r²SCAN on HSE06 geometries predicts that Fe on Ga's site next to Li on Ga's site in wurtzite GaN (P63mc) (charge +1, spin 3, about Cs symmetry) (remark: may be spin-contaminated) has a total spin-up minus spin-down population of the Fe atoms of 3.49 electrons, a total spin-up minus spin-down population of the Ga atoms of 0.09 electrons, a total spin-up minus spin-down population of the Li atoms of 0.06 electrons and a total spin-up minus spin-down population of the N atoms of 2.36 electrons.